formula	space group	case	theory	remark	adsorption energy of CO in the RPA [eV]
Zn3Ni2Si(111)	Fd-3m	-	RPA, on RPBE's structures	-	-0.72
Rh4CaP3(001)	P4/mmm	-	RPA, on RPBE's structures	-	-0.90
CdAgSr2(001)	Amm2	-	RPA, on RPBE's structures	relaxed again to a volume 10% larger than its try's	-0.19
In7Ag5Ca(011)	Imm2	sites: 2	RPA, on RPBE's structures	relaxed again to a volume 9% larger than its try's	-0.01
PrSi2(112)	I41/amd	-	RPA, on RPBE's structures	-	-0.37
TiHf2N3(0001)	P63mc	sites: 2	RPA, on RPBE's structures	-	-2.42
GaZnTi6(0001)	P-6m2	sites: 2	RPA, on RPBE's structures	-	-2.14
MgSnP2	I-42d	(110) surface, sites: 1	the study of adsorption in the RPA (on RPBE's orbitals and r2SCAN+rVV10's structures)	-	-0.17
ZrYSb(001)	I4/mmm	-	RPA, on RPBE's structures	-	-0.71
Cd2Ag3Ba(001)	Cmmm	sites: 2	RPA, on RPBE's structures	relaxed again to a volume 9% larger than its try's	-0.13
Ru3Ta(111)	Pm-3m	sites: 2	RPA, on RPBE's structures	-	-1.60
AlZnAg(01-11)	P3m1	-	RPA, on RPBE's structures	-	0.06
Nb2ZrC2(011)	Immm	-	RPA, on RPBE's structures	-	-2.04
Rh6Zr2H(111)	Fm-3m	-	RPA, on RPBE's structures	-	-1.86
Ir6Zr2B(111)	Fm-3m	-	RPA, on RPBE's structures	-	-1.58
Nd2CoC	Immm	(001) surface	RPA, on RPBE's structures	-	-1.91
Ni3Sc4Si(001)	Pmm2	-	RPA, on RPBE's structures	-	-1.64
GaNiTb2(001)	Amm2	-	RPA, on RPBE's structures	-	-2.08
W8Ti(110)	I4/mmm	sites: 2	RPA, on RPBE's structures	-	-2.45
ZrScN2(10-14)	R-3m	-	RPA, on RPBE's structures	-	-0.33
In2PdSr(110)	Cmcm	-	RPA, on RPBE's structures	-	-0.57
HfZr	P-6m2	(10-11) surface	RPA, on RPBE's structures	-	-3.59
Hf4ScN6(001)	Cmcm	sites: 1	RPA, on RPBE's structures	-	-0.77
Zr6N5(021)	C2/m	-	RPA, on RPBE's structures	-	-2.26
Mo2Tm2C3(31-1)	C2/m	-	RPA, on RPBE's structures	-	-1.53
Ni6MgSi4(10-11)	P-6m2	-	RPA, on RPBE's structures	-	-1.50
Rh3La(111)	Pm-3m	sites: 2	RPA, on RPBE's structures	-	-1.99
ZnZr2As(011)	P21/m	-	RPA, on RPBE's structures	-	-2.52
HgNi2Ac2(010)	Cmmm	-	RPA, on RPBE's structures	-	-1.63
WTiC2(10-14)	R-3m	-	RPA, on RPBE's structures	-	-0.70
ZnNbTi2(001)	I4/mmm	-	RPA, on RPBE's structures	-	-3.30
Rh3Pb2Sb	Cmcm	(100) surface	RPA, on RPBE's structures	-	-1.28